compound & space group & method & heat of formation [eV per atom] \\
\hline
Ag$_{2}$FeLa$_{5}$ & Pbam, No. 55 & PET-OMat-S (machine-learned potential) & -0.13 \\